Simulation summary

- CaLaCu$_{2}$As$_{2}$ (P$\bar{3}$m1), using the CaLaPd$_{2}$As$_{2}$ cell parameters: PBEsol (remark: without LO-TO splitting) highest-frequency Γ mode without LO–TO splitting 194 cm^-1
- Cs$_{2}$Al$_{2}$Se$_{3}$S (Pm): r²SCAN+D4 (remark: doubtful) hole effective mass (harmonic mean over directions) 3.048 m_e
- Y$_{2}$Ga$_{2}$AlN$_{5}$ (R$\bar{3}$m): evGW0@r²SCAN calculated VBM–CBM gap 1.74 eV
- YbHgSn (P6$_{3}$mc): HSE03 (remark: doubtful) DOS within ~0.2 eV of E$_{F}$ 0.127 states/eV per atom
- ordered Mg$_{0.5}$Zn$_{0.5}$S (I$\bar{4}$2d): PBEsol low-frequency dielectric constant 7.8
- Ta$_{3}$TiCN$_{3}$ (P4mm): PBEsol DOS within ~0.2 eV of E$_{F}$ 0.394 states/eV per atom, G$_{VRH}$ 181.2 GPa, isotropic Young's modulus in the Voigt–Reuss–Hill (VRH) scheme 460.8 GPa, C11 585.3 GPa, C12 309.5 GPa, C13 127.7 GPa
- LiAgNb$_{2}$O$_{6}$ (R3): HSE06 heat of formation -2.28 eV/atom
- TiTaGe (I4/mmm): MACE-MPA-0 (machine-learned potential) C44 71.31 GPa, polycrystalline Poisson's ratio ν (Hill average) 0.371
- AlIn$_{2}$Se$_{2}$P$_{2}$ (C2/m): r2SCAN heat of formation -0.29 eV/atom
- MgScIrRh (F-43m): mBEEF average volume per atom 15.5 Å³ per atom
- GaSnO$_{2}$ (R$\bar{3}$m): LDA DOS within ~0.2 eV of E$_{F}$ 0.101 states/eV per atom
- Mg2PbSiSb4 (I-4): r2SCAN frequency of the lowest Γ-point optical mode (negative values denote imaginary frequencies) 42.66 cm^-1